Computed values

| compound | symmetry | system | theory | remark | result | lab value |
|---|---|---|---|---|---|---|
| Nb | No. 139 | Nb_{i}[0] defect, 32-atom supercell at +1.5% equibiaxial strain parallel to (001), pure elements as reservoirs | GFN1-xTB (tight binding) | - | formation enthalpy 4.90 eV | - |
| GeC5(11-20) surface | No. 156 | 8.3 Å thick film | rev-vdW-DF2 | - | ionization potential 5.06 eV | - |
| As4Se3S3 | - | sheet | WC | doubtful | ionization potential 5.64 eV | - |
| B3P2As | No. 44 | Te_{As} defect, 1/5 substitution | DFT-PBEsol | - | calculated width of the largest electronic gap close to EF 0.934 eV; calculated energy separation between the highest filled and lowest empty states 0.000 eV | - |
| TiTaSi4 | Amm2 | - | BLYP | - | density of states N(E) averaged over approximately EF ± 0.2 eV 0.421 states/eV per atom | - |
| Suzuki-type Li6MgCl8 | Fm-3m | neutral Cl vacancy (5-fold site), 30-atom cell, from the pure elements | DFT-PBEsol | - | formation enthalpy 4.51 eV | - |
| CuYAs2(100) surface | No. 129 | 3.9 Å thick film | DFT-r2SCAN | doubtful | density of states N(E) averaged over approximately EF ± 0.2 eV 0.196 states/eV per atom | - |
| Au3Cu3Sn2 | Amm2 | Ag substituting for Au (site 2 of 2), 16.7% Ag | DFT-PBEsol | - | density of states N(E) averaged over approximately EF ± 0.4 eV 0.280 states/eV per atom | - |
| Hf2Zr2C3N | No. 139 | - | PET-OMAD-S (machine-learned potential) | - | bulk modulus 228 GPa | - |
| TaNbC2 | P3m1 | neutral Ta vacancy, 36-atom cell | DFT-PBE | - | mean radial shift ⟨Δr⟩ of the defect's first neighbours (negative if inward) 0.042 Å; maximum host-atom displacement Δr_max 0.079 Å | - |
| BiP2V3C6 | - | sheet | DFT-PBEsol | - | ΔEf 0.65 eV per atom | - |
| B1 ZrN(110) surface | - | 6.5 Å thick film | DFT-PBE | - | work function 3.01 eV | ZrN (Fm-3m): work function 3.9 eV |
| rutile-type CaBr2 | - | Cu_{i}[0] defect, 24-atom host supercell | DFT-r2SCAN | - | maximum host-atom displacement Δr_max 0.263 Å | - |
| ReMoS3Se | No. 6 | - | PBE+D3(BJ) | - | lattice parameter along the a axis 5.534 Å; unit-cell edge length b 3.140 Å; lattice parameter c 6.363 Å; ρ_calc 7.159 g/cc; mean NN distance 2.405 Å; lattice angle β of the conventional cell 106.4 ° | - |
| AlMn3 | No. 225 | - | DFT-PBE | not the ground state; doubtful: the run may have ended in a false, metastable or unconverged electronic or spin state | density of states N(E) averaged over approximately EF ± 0.2 eV 1.345 states/eV per atom; mean carrier speed at the Fermi energy 1.539 10⁵ m/s; degree of spin polarisation around EF 23.04 %; largest atomic spin magnetic moment 0.978 μB | - |
| NiSi | No. 59 | - | DFT-r2SCAN | - | density of states N(E) averaged over approximately EF ± 0.2 eV 0.253 states/eV per atom; mean carrier speed at the Fermi energy 6.039 10⁵ m/s | - |
| NiAs-type VP(10-10) surface | - | 10.7 Å thick film | rVV10 | doubtful: it includes the strain energy of another functional's geometry | surface energy σ 1.75 J m⁻² | - |
| PbSnBa4O8 | No. 65 | - | DFT-r2SCAN | - | average nearest-neighbor distance around Sn (CN = 6) 2.074 Å | - |
| Pt3S2Se4 | No. 156 | - | SCAN | - | density of states N(E) averaged over approximately EF ± 0.4 eV 0.116 states/eV per atom | - |
| HfZr2N3 | I4/mmm | (110) surface, 9.1 Å film | DFT-r2SCAN | - | work function 1.94 eV | - |
| Ga3PAs2(10-10) surface | No. 186 | 10.2 Å thick film | DFT-PBEsol | - | mean NN distance 2.378 Å; vertical distance between the film's topmost and bottommost nuclei 8.609 Å; minimum distance between any two atoms 2.252 Å | - |
| Al2Ga(100) surface | No. 12 | 21.1 Å thick film | DFT-PBEsol | doubtful | density of states N(E) averaged over approximately EF ± 0.2 eV 0.385 states/eV per atom | - |
| cubic InN(110) surface | - | 5.3 Å thick film | PET-MAD-S 1.6 (machine-learned potential) | - | surface energy σ 1.55 J m⁻² | - |
| Al2SeS | - | V_{S}[0] defect in a sheet, 36-atom supercell, referenced to the pure elements | DFT-PBEsol | - | formation enthalpy 3.64 eV | - |